Simulation summary

Sc2Fe3Si (space group P63/mmc), (10-12) surface
functional: r2SCAN
E_surf: 2.0 J/m²

Ti2Si3 (space group Pmmn), (113) surface
functional: r2SCAN
E_surf: 1.7 J/m²

(010)-oriented CaCd2Te3 surface (space group No. 9)
functional: r2SCAN+rVV10
E_surf: 0.4 J/m²

(010)-oriented La3HgO surface (space group No. 74)
functional: r2SCAN+rVV10
E_surf: 1.1 J/m²

(121)-oriented SrCaHf2O6 surface (space group No. 44)
functional: r2SCAN
E_surf: 1.4 J/m²

Hf8Sn7O28(CO4) (space group Fmmm), (011) surface
functional: r2SCAN
E_surf: 0.4 J/m²

Rb2Pt(CN)4 (space group Imma), (110) surface
functional: r2SCAN+rVV10
E_surf: 0.3 J/m²

(301)-oriented double perovskite strontium copper tellurate surface
functional: r2SCAN+U
E_surf: 1.3 J/m²

(331)-oriented LiThCu4 surface (space group No. 216)
functional: r2SCAN
E_surf: 1.4 J/m²

(001)-oriented KBi2CuS4 surface (space group No. 36)
functional: r2SCAN+rVV10
E_surf: 0.4 J/m²

Y2RhZn (space group P21/m), (101) surface
functional: r2SCAN
E_surf: 1.1 J/m²

(110)-oriented palladium surface (space group No. 229)
functional: r2SCAN+rVV10
E_surf: 1.9 J/m²
observed: Pd (fcc, Fm-3m): mean surface energy 2.1 J/m²